| crystal | space group | case | theory | remark | result |
|---|---|---|---|---|---|
| gaseous Cr(CO)5(OH2)⁻ | - | doublet, in loosely held pieces, anion of: aquapentacarbonylchromium | ωB97X-D3(BJ) | - | Cr Hirshfeld charge 0.13 e; Hirshfeld spin population on the Cr atom 0.29 |
| reaction AlH(Cp)* → AlH* + (Cp)* on Al/Ru-terminated RuAl(110) | - | - | rev-vdW-DF2 | - | transition-state Al–C bond length for the bond being broken 2.73 angstrom; magnitude of the imaginary frequency at the transition state in the rigid-slab approximation 223 cm⁻¹; Bader charge on the adsorbate in the transition state (net) 0.24 e; E_ZPE(TS) − E_ZPE(IS) -0.06 eV |
| InAl₇N₈ | Cm | Re dopant on an In site (Re_In), alloy with ordered site occupancies | r2SCAN with HSE06 band edges | - | zero-phonon energy for hole capture at a centre of charge +1 2.48 eV; dFC (hole capture, initial charge state +1) 0.73 eV; mean phonon energy Eph for capture of a hole by the +1 charge state 74 meV; lower bound on the Huang–Rhys factor S for hole capture in charge state +1 9.9; ΔEb (classical, nonradiative hole capture, q = +1) 1.04 eV; full width at half maximum of the emission band at 300 K for hole capture at charge +1 0.58 eV |
| H_i in a-SnO₂ | - | q = -1, hydroxyl site: O coordinated by Sn (2.08 Å), Sn (2.09 Å), next O 1.24 Å away from H | DFT (r2SCAN) | a learned potential made the glass; this method's wavenumbers just missed their lab check | harmonic O-H stretching frequency 1549 cm⁻¹; O-H bond length 1.113 angstrom; H Bader charge 0.63 e |
| single Br atom inserted into amorphous Ta₂N | - | in one cell, at the highest saddle of the easiest endless path, with nearby atoms Ta 2.53, Ta 2.59, Ta 2.61, Ta 2.64, Ta 2.72, Ta 2.78, Ta 2.84 Å away, without zero-point energy | DFT (r2SCAN) | not checked against measurements; a cell of the glass isn't fully settled; the settled glass's own saddles weren't calculated, which makes the barrier unsure; for H in metallic glasses such barriers are mostly above the measured ones; a learned potential made the glass | activation energy for permeation per atom relative to Br₂ gas 3.82 eV |
| amorphous 5:1:6 indium-gallium-zinc oxide | - | H atom (neighbours In at 1.77 Å (which has 4 O), In at 2.05 Å (5 O), Zn at 2.22 Å (4 O); nearest O at 2.45 and 2.79 Å) at an O vacancy holding one H (charge +1; as H on metal; the missing O was bonded to 2 In and 2 Zn; nearest metals In at 1.8 Å, In at 2.1 Å, Zn at 2.4 Å, Zn at 2.7 Å and Zn at 2.9 Å) | LAK on r2SCAN geometries | such values missed their lab check, which had only other elements; a learned potential made the glass; includes a lasting rearrangement of the glass | quadrupolar coupling C_Q(²H) 0.059 MHz; quadrupolar asymmetry parameter ηQ 0.40 |
| HCOOH(ads) → HCOO(ads) + H(ads) on acetylacetonate-covered Ir(111) (3.1 ligands/nm²) | - | 1.61 nm² cell, acac: acetylacetonate | r2SCAN+rVV10//rev-vdW-DF2 | the same calculation in rev-vdW-DF2 missed its lab check on clean surfaces' barriers; the layer rearranges into a lower form than its reference; the layer has a lower arrangement that the search missed; counts from the reactant's rearranged layer; the top may be too high, as its layer is in a higher form than the reactant's; the search may have missed a lower arrangement of the layer | barrier height from the adsorbed reactant to the transition state 0.59 eV |
| hexagonal La₂O₃ | P3̄m1 | N dopant on an O site adjacent to a Zr dopant on a La site (N_O–Zr_La), charge +1, spin 1/2, on the O site with 6 La at a mean 2.73 Å, about C1 symmetry, nucleus: Zr with 5 O at 2.05 to 2.22 Å and 1 N at 2.34 Å, part of the defect, 2.34 Å from the atom with the most spin | hybrid DFT (HSE06) | this charge is never the stable one | ⁹¹Zr quadrupole coupling constant CQ -48.4 MHz; electric field gradient asymmetry parameter 0.45; local spin population from Voronoi analysis -0.014 electrons; Ns↑ − Ns↓ in the atom's PAW sphere -0.003 electrons; d-orbital spin population in the atom's PAW sphere -0.010 electrons |
| bare (100)-oriented TiC surface | - | ordered monolayer of the phosphonic acid C4H11O3P (R-PO(OH)2 → RPO3H* + ½ H2, R = butyl), 4.29 molecules/nm², 2 per cell | rev-vdW-DF2 | this kind of calculation missed its lab check; such tilts were far too large | average tail tilt angle from the surface normal 40.5 degrees |
| amorphous In-Ga-Zn oxide (In:Ga:Zn = 3:2:1) | - | O atom (bonded to 2 Ga and 2 Zn; 3.96 Å from the defect) at interstitial H (charge +1; as a hydroxyl; nearest metals In at 2.5 Å, Zn at 2.5 Å, Zn at 2.8 Å, In at 2.9 Å and In at 3.0 Å) | DFT (r2SCAN) | not checked against measurements; a learned potential made the glass; without the cell's charged background, about 0.2 eV higher per unit of positive charge; with the core hole its sign may differ | initial-state O 1s core-level binding energy shift relative to the O average in the defect-free film 0.28 eV; initial-state chemical shift of the O 1s XPS binding energy from the same atom's defect-free value 0.36 eV |
| amorphous GaZnO_x (Ga/Zn = 1/2) | - | O atom (bonded to 1 Ga and 2 Zn; 3.42 Å from the defect) at an O vacancy holding one H (charge -1; as H on metal; the missing O was bonded to 3 Ga; nearest metals Ga at 1.5 Å, Ga at 1.9 Å, Ga at 2.0 Å, Zn at 2.5 Å and Zn at 3.4 Å) | DFT (r2SCAN) | not checked against measurements; a learned potential made the glass; it may ionize in a larger cell; metals trap two of the electrons, and in HSE06 such forms are almost never as stable as charge +1; without the cell's charged background, about 0.2 eV higher per unit of positive charge; with the core hole its sign may differ | initial-state O 1s core-level binding energy shift relative to the O average in the defect-free film -0.30 eV; initial-state chemical shift of the O 1s XPS binding energy from the same atom's defect-free value -0.29 eV |
| wurtzite AlN doped with Zr (6.25% of cation sites), charge-compensated by cation vacancies (2.08% of cation sites) | - | biaxially strained (+2%) (0001) film, single Al₄₄Zr₃N₄₈ SQS, coherent polarization reversal through the layered hexagonal phase | HSE06 on r2SCAN+rVV10 geometries | not checked against measurements | ferroelectric switching barrier 198.3 meV per formula unit |
| Ti₂AlC | P6₃/mmc | Zr dopant on a Ti site (Zr_Ti) | RPBE on r2SCAN geometries | not checked against measurements | Zr impurity formation energy, referenced to bulk Zr and bulk Ti 0.36 eV |
| 2H-MoSe2 | P63/mmc | interstitial Mn | r2SCAN+rVV10 | this charge state isn't settled | QTAIM charge of the Mn atom with the defect in the 0 charge state 1.06 e |
| interstitial H near the interface of SiO2 on GaN(1-100) | - | 3.3 Å into the amorphous SiO2 from interface 1, bonded to 1 O at charge +1, bonded to 1 Si at charge -1 | hybrid DFT (HSE06) | one site in one model; one charge is only metastable; its depth differs with its charge; this method missed its lab check | defect transition level (+1/0) above EV of GaN 4.72 eV; trap depth below the GaN conduction band edge, +1/0 transition -1.51 eV; (+1/0) charge transition level above the a-SiO₂ VBM 5.72 eV; trap depth below the conduction band of amorphous SiO₂, +1/0 transition 1.75 eV |
| rearranged form of bare C54-TiSi2(001), after adsorbing 11.5 Br per nm² | - | reaction Br(g) → Br(surface), 1.57 nm² cell | rev-vdW-DF2//r2SCAN+rVV10 | not checked against measurements; a rebuilt layer, which a real surface needn't reach | mean energy of reaction for building up this coverage from zero -2.93 eV |
| bare monoclinic-phase ZrO₂ (1̄11) substrate | - | Cl atom (bonded to 2 Zr of the surface) of reacted PCl3 (split into Cl2P (on O and Zr) and Cl (on Zr)), surface concentration Γ = 0.75 nm⁻² | r2SCAN+rVV10 | other products may be lower | distance from Cl to the nearest surface Zr atom 2.65 angstrom; Cl-Zr bond length to surface (max) 2.94 angstrom; z coordinate relative to the highest non-hydrogen atom of the slab without adsorbate 0.9 angstrom |
| α-cristobalite SiO₂(101) surface with 4.9 OCH₃ groups per nm² | - | etch step (*O)3Si(OCH3) + HF(g) + NH3(g) → (*O)3SiF + CH3OH(g) + NH3(g) (HF replacing OCH3, with NH3 as the proton's relay), lateral cell size: 1.63 nm² | HSE06-D3(BJ)//r2SCAN+rVV10 | r2SCAN+rVV10 missed its lab check on barriers; the saddle covers only part of the step | Ea (from the adsorbed state) 0.55 eV; energy of the transition state with respect to the infinitely separated reactants -0.49 eV; E(TS) − E(adsorbed products) 0.53 eV; ΔE_overall (maximum of later-state minus earlier-state energy, incl. desorption) 0.81 eV |
| bare W(110) | - | Cl atom (in Cl3Ti; bonded to Ti) of the adsorbed product of the step TiCl4 → TiCl3* + Cl*, coverage 0.88 per nm² | r2SCAN on r2SCAN+rVV10 geometries | the product may have lower forms | initial-state Bader charge of Cl (no core hole) -0.60 e; final-state Bader charge of Cl, including the core-hole charge 0.02 e; number of electrons gained by the adsorbate on core-hole formation from Bader analysis, which overestimates the charge transfer 0.69 |
| vacancy on the Si site near the SiO₂-on-4H-SiC(112̄0) interface | - | 3-C, 1-O bonded site in 4H-SiC, 0.7 Å from interface 1 | hybrid DFT (HSE06) | one site in one model; a metastable level; the defect moves or rebonds away from this site; includes a wider rearrangement of the stack; its rebonding leaves an atom further out short of a bond; this method missed its lab check | defect level (0/-1) above EV of 4H-SiC 2.81 eV; 0/-1 charge-transition level with respect to the 4H-SiC CBM, positive below it 0.32 eV; (0/-1) charge transition level above the a-SiO₂ VBM 5.22 eV; trap depth below the conduction band of amorphous SiO₂, 0/-1 transition 2.25 eV |
| loss of one Cl atom from adsorbed RuCl₄ to the Ru(0001) surface, leaving RuCl₃* and Cl*, at a C₂H₅ precoverage of 4.9 per nm² | - | periodic surface cell of 1.02 square nanometres | optB88-vdW//rev-vdW-DF2 | the same calculation in rev-vdW-DF2 missed its lab check on clean surfaces' barriers; the layer has a lower arrangement that the search missed; the barrier may be too high, as the path starts above the reactants' lowest state; the layer rearranges into a higher form than its reference, and a lower one may exist; the search may have missed a lower arrangement of the layer; any barrier to entering the layer is left out | Ea,app (from the gas-phase reactant) -3.33 eV |
| wurtzite GaN | P6₃mc | Li dopant on a Ga site adjacent to a Si dopant on a Ga site (Li_Ga–Si_Ga), ground-state configuration in each charge state | hybrid DFT (HSE06) | not checked against measurements | defect level E(0/-1) − Ev, hydrostatic strain with ΔV/V₀ = -1.5% 0.801 eV; defect level E(0/-1) − Ev, hydrostatic strain with ΔV/V₀ = +1.5% 0.855 eV; thermodynamic transition level ε(0/-1) relative to the valence band maximum under -2% biaxial strain in the (001) plane 0.655 eV; thermodynamic transition level ε(0/-1) relative to the valence band maximum under +2% biaxial strain in the (001) plane 0.833 eV; ε(0/-1) − E_VBM for the lowest-energy orientation under [100] uniaxial stress at -1% strain 0.764 eV; ε(0/-1) − E_VBM for the lowest-energy orientation under [100] uniaxial stress at +1% strain 0.819 eV |
| zincblende SiGe | - | Ni dopant on a Si site (Ni_Si), ordered phase of the alloy, minimum-energy defect configuration at each q | hybrid DFT (HSE06) | the spin is unsure; not checked against measurements | defect relaxation volume in charge state -1 at EF = E_VBM -3.8 Å^3; relaxation volume in charge state -1 with the Fermi level at the conduction band minimum -1.0 Å^3; lower bound over defect orientations of the formation energy change per unit tensile biaxial strain in the (001) plane, charge -1, Fermi level at VBM -89 meV/%; biaxial strain coefficient of the defect formation energy ((001) plane, tensile positive), highest value over all orientations, charge state -1, Fermi energy at the valence-band edge 84 meV/%; strain derivative of the defect formation energy for uniaxial stress along [110] (tensile strain positive), charge state -1, EF at the VBM, minimum over defect orientations -77 meV/%; max ∂E_form/∂ε for [110] uniaxial stress, tension positive, maximum taken over orientations, charge state q = -1, εF = VBM 40 meV/% |
| zincblende GaAs | - | Bi dopant on a Ga site (Bi_Ga), total spin moment of 1 μB in the +1 charge state and 0 μB in the 0 charge state | HISS | such values missed their lab check | emission FWHM at 0 K for electron capture in charge state +1 0.12 eV; full width at half maximum of the emission band at 0 K for hole capture at charge 0 0.12 eV |